DFT results

DFT (PBEsol) predicts that a Se_Cu center in infinite-layer CuSrO₂ (site fraction 1/8) has a density of states within about 0.4 eV of the Fermi energy of 0.258 states/eV per atom.
r2SCAN meta-GGA gives CaSi₃ [I4/mmm] a density of states within about 0.4 eV of the Fermi energy of 0.317 states/eV per atom.
DFT (PBEsol) gives an As_Si center (site 3 of 4) in Ni₃Pt₃Ge₂Si₄ [Pmm2] (site fraction 1/16) a density of states within about 0.4 eV of the Fermi energy of 0.315 states/eV per atom.
HSE06 hybrid DFT predicts that a neutral Fe_Ag center (site 2 of 2) in ZnAg₂FeO₄ [P2/m] (32-atom supercell) has a density of states within about 0.4 eV of the Fermi energy of 0.086 states/eV per atom, a spin polarization near the Fermi level of 98.12 %, a net spin magnetization integrated over the cell of 21 Bohr magnetons and a maximum atom-resolved spin moment of 3.743 Bohr magnetons.
r2SCAN meta-GGA predicts that a neutral Zrᵢ center in In₂PdPt₂Zr₃Mg [Cm] (27-atom supercell) has a density of states within about 0.4 eV of the Fermi energy of 0.492 states/eV per atom.
HSE06 hybrid DFT predicts that a Hf_Ti center (3-fold site) in ZnTi₃C₂ [P6₃/mmc] (site fraction 1/24) has a density of states within about 0.4 eV of the Fermi energy of 0.304 states/eV per atom.
r2SCAN meta-GGA gives Zr₅C₄N [C2/m] a density of states within about 0.4 eV of the Fermi energy of 0.160 states/eV per atom.
r²SCAN+SOC gives a Pb_Zr center in zirconium monosulfide [P4/nmm] (site fraction 1/16) a density of states within about 0.4 eV of the Fermi energy of 0.538 states/eV per atom.
r2SCAN meta-GGA predicts that an Y_Pr center in Ru₂PrP₂ [I4/mmm] (site fraction 1/5) has a density of states within about 0.4 eV of the Fermi energy of 0.575 states/eV per atom, a spin polarization near the Fermi level of 35.92 %, a net spin magnetization integrated over the cell of 9.232 Bohr magnetons and a maximum atom-resolved spin moment of 2.036 Bohr magnetons.
r2SCAN meta-GGA predicts that a neutral V_Fe center (next to 8 Fe) in Al₂Fe₇ [P3̄m1] (36-atom supercell) has a density of states within about 0.4 eV of the Fermi energy of 0.526 states/eV per atom, a spin polarization near the Fermi level of -34.22 %, a net spin magnetization integrated over the cell of 64.93 Bohr magnetons and a maximum atom-resolved spin moment of 2.626 Bohr magnetons.
vdW-DF gives In₃Pd₂ [P3̄m1] (remark: doubtful) a density of states within about 0.4 eV of the Fermi energy of 0.333 states/eV per atom.
DFT (PBEsol) predicts that a neutral Ca vacancy (site 2 of 2) in Ca2Au2PSb [P3m1] (24-atom cell) (remark: doubtful) has a density of states within about 0.4 eV of the Fermi energy of 0.338 states/eV per atom.
DFT (PBEsol) gives Cu₃Sr [C2/m] a density of states within about 0.4 eV of the Fermi energy of 0.450 states/eV per atom.
r2SCAN meta-GGA gives InGaCu₂Pd₂Zr₂ [P4̄m2] a density of states within about 0.4 eV of the Fermi energy of 0.410 states/eV per atom.
DFT-LDA predicts that a Cl_O center (site 2 of 2) in MoV₃O₆ [R3] (site fraction 1/24) (remark: doubtful) has a density of states within about 0.4 eV of the Fermi energy of 0.624 states/eV per atom, a spin polarization near the Fermi level of 50.51 %, a net spin magnetization integrated over the cell of 13.05 Bohr magnetons and a maximum atom-resolved spin moment of 1.413 Bohr magnetons.
PBEsol+D3(BJ) gives BiAuCa [R3̄m] a density of states within about 0.4 eV of the Fermi energy of 0.215 states/eV per atom.
r2SCAN meta-GGA gives Zn substituting for Au (6-fold site) in Au7InSn2Sb2 [Fmmm] (1 in 14) a density of states within about 0.4 eV of the Fermi energy of 0.404 states/eV per atom.
HSE06+D3(BJ) gives a neutral Zr vacancy in Hf2ZrS4Te2 [P3m1] (36-atom cell) a density of states within about 0.4 eV of the Fermi energy of 0.115 states/eV per atom.
DFT (PBEsol) gives Cu₆Se₃SCl₄ [R3] a density of states within about 0.4 eV of the Fermi energy of 0.830 states/eV per atom and a formation energy referenced to the I213 phases of Cu₃Se₂Cl₂ and Cu₃S₂Cl₂ of -0.455 meV atom⁻¹.
DFT (PBEsol) predicts that a Ru_Fe center (site 1 of 4) in Fe₈CrNb₃ [Cm] (site fraction 1/24) (remark: doubtful) has a density of states within about 0.4 eV of the Fermi energy of 1.282 states/eV per atom, a spin polarization near the Fermi level of -4.35 %, a net spin magnetization integrated over the cell of 14.15 Bohr magnetons and a maximum atom-resolved spin moment of 2.424 Bohr magnetons.
r2SCAN meta-GGA gives a sheet of Nb2Pt2Se3STe4 (remark: doubtful: the cells may differ in a second way, such as a distortion that only some of them made, so their differences needn't come from the stated change) a density of states within about 0.4 eV of the Fermi energy of 0.425 states/eV per atom.
HSE06 hybrid DFT predicts that a neutral Sn vacancy (site 1 of 6) in Sn3Si2 [Cm] (30-atom cell) has a density of states within about 0.4 eV of the Fermi energy of 0.201 states/eV per atom.
DFT-LDA gives In₄SnMnS₈ [R3m] (remark: not the ground state) a density of states within about 0.4 eV of the Fermi energy of 0.314 states/eV per atom, a spin polarization near the Fermi level of -55.18 % and a maximum atom-resolved spin moment of 1.499 Bohr magnetons.
DFT (PBEsol) gives an Au_Pt center in PtRu₄ [P6₃/mmc] (16.7% Au-doped) a density of states within about 0.4 eV of the Fermi energy of 0.925 states/eV per atom.